Simulation summary

1. Hg4ZrCl6 [#162]: r²SCAN+rVV10 energy of formation -1.15 eV/atom
2. vacancy-ordered double perovskite rubidium hexaiodoplatinate: r²SCAN+rVV10 energy of formation -0.91 eV/atom